Computed values

Ba-Pb-Bi compound Ba₄PbBi₂ (I4̄2d) | r²SCAN | maximum local moment m_max 0.66 Bohr magnetons | J_s 0.00 T | abs(P(E_F)) 0.0 % | energy change from FM to the most stable non-FM ordering -16 meV per magnetic atom
TlCrMo₂O₈ (thallium chromium molybdenum oxide) (Pnma) | r²SCAN+U (remark: the magnetic order is undecided) | maximum local moment m_max 2.36 Bohr magnetons | J_s 0.00 T | energy change from FM to the most stable non-FM ordering -4 meV per magnetic atom
MgMn₂Sb₂ (magnesium manganese antimonide) (P4₂/nmc) | r²SCAN+rVV10 | maximum local moment m_max 4.17 Bohr magnetons | J_s 0.00 T | energy change from FM to the most stable non-FM ordering -312.3 meV per magnetic atom
FeCrO₃ (iron chromium oxide) (C2/m) | r²SCAN | maximum local moment m_max 3.53 Bohr magnetons | J_s 0.00 T | energy change from FM to the most stable non-FM ordering -228 meV per magnetic atom
Fe(OH)Cl₂·H₂O (P1) | HSE06+D3 | maximum local moment m_max 3.89 Bohr magnetons | J_s 0.00 T | energy change from FM to the most stable non-FM ordering -79 meV per magnetic atom
lithium nickel vanadate (P4₁22) | r²SCAN+U (remark: the magnetic order is undecided) | maximum local moment m_max 1.68 Bohr magnetons | J_s 0.00 T | energy change from FM to the most stable non-FM ordering 0.0 meV per magnetic atom
MnOF (Pmmn) | r²SCAN+rVV10 | maximum local moment m_max 3.38 Bohr magnetons | J_s 0.00 T | abs(P(E_F)) 0.0 % | energy change from FM to the most stable non-FM ordering -1 meV per magnetic atom
FeWN₂ (iron tungsten nitride) (P6₃/mmc) | r²SCAN | maximum local moment m_max 3.41 Bohr magnetons | J_s 1.19 T | abs(P(E_F)) 100 % | energy change from FM to the most stable non-FM ordering 9 meV per magnetic atom
neptunium trioxide (Pnma) | r²SCAN | maximum local moment m_max 0.94 Bohr magnetons | J_s 0.00 T | energy change from FM to the most stable non-FM ordering -20 meV per magnetic atom
CaFe₂PtO₆ (calcium iron platinum oxide) (Pbca) | r²SCAN | maximum local moment m_max 3.48 Bohr magnetons | J_s 0.00 T | energy change from FM to the most stable non-FM ordering -281 meV per magnetic atom
Cs2SnIrO6 (P-3m1) | r²SCAN (remark: the magnetic order is undecided) | maximum local moment m_max 0.88 Bohr magnetons | J_s 0.13 T | abs(P(E_F)) 79 % | energy change from FM to the most stable non-FM ordering 0.3 meV per magnetic atom
LiMn₃VN₄ (lithium manganese vanadium nitride) (P4̄3m) | r²SCAN+rVV10 | maximum local moment m_max 3.49 Bohr magnetons | J_s 0.00 T | energy change from FM to the most stable non-FM ordering -223 meV per magnetic atom
Sr-Ni compound Sr₂Ni₃ (P3̄m1) | r²SCAN (remark: the magnetic order is undecided) | maximum local moment m_max 0.42 Bohr magnetons | J_s 0.06 T | abs(P(E_F)) 35 % | energy change from FM to the most stable non-FM ordering 3 meV per magnetic atom
LuNi₄C (lutetium nickel carbide) (P6/mmm) | r²SCAN (remark: the magnetic order is undecided) | maximum local moment m_max 0.09 Bohr magnetons | J_s 0.05 T | abs(P(E_F)) 4 % | energy change from FM to the most stable non-FM ordering 1 meV per magnetic atom
NaLaVO₄ (sodium lanthanum vanadium oxide) (P4/nmm) | r²SCAN+U | maximum local moment m_max 0.69 Bohr magnetons | J_s 0.00 T | energy change from FM to the most stable non-FM ordering -54.3 meV per magnetic atom
Mn-Ni-Bi compound Mn₂NiBi₂ (P4̄m2) | r²SCAN | maximum local moment m_max 4.04 Bohr magnetons | J_s 0.90 T | abs(P(E_F)) 41 % | energy change from FM to the most stable non-FM ordering 75.7 meV per magnetic atom
Bi2MnCrO6 (P1) | r²SCAN+U | maximum local moment m_max 3.36 Bohr magnetons | J_s 0.66 T | energy change from FM to the most stable non-FM ordering 1 meV per magnetic atom
Fe4F13 (R-3m) | r²SCAN+U | maximum local moment m_max 4.08 Bohr magnetons | J_s 0.00 T | energy change from FM to the most stable non-FM ordering -166 meV per magnetic atom
NiGaVO₅ (nickel gallium vanadium oxide) (C2/c) | r²SCAN+U | maximum local moment m_max 1.68 Bohr magnetons | J_s 0.00 T | energy change from FM to the most stable non-FM ordering -5.6 meV per magnetic atom
Gd₃AlO₆ (gadolinium aluminum oxide) (Cmc2₁) | r²SCAN | maximum local moment m_max 6.86 Bohr magnetons | J_s 0.60 T | energy change from FM to the most stable non-FM ordering -3 meV per magnetic atom
K5Mo11O31 (Amm2) | r²SCAN (remark: the magnetic order is undecided) | maximum local moment m_max 0.05 Bohr magnetons | J_s 0.01 T | abs(P(E_F)) 12 %
Rh₇B₂ (rhodium boride) (C2/m) | r²SCAN | maximum local moment m_max 0.77 Bohr magnetons | J_s 0.34 T | abs(P(E_F)) 11 % | energy change from FM to the most stable non-FM ordering 3 meV per magnetic atom
Li2Mn3Te4 (I-42m) | r²SCAN+rVV10 | maximum local moment m_max 4.33 Bohr magnetons | J_s 0.00 T | energy change from FM to the most stable non-FM ordering -138 meV per magnetic atom
RbNiCrF₆ (rubidium nickel chromium fluoride) (F4̄3m) | r²SCAN | maximum local moment m_max 2.45 Bohr magnetons | J_s 0.47 T | energy change from FM to the most stable non-FM ordering 14.5 meV per magnetic atom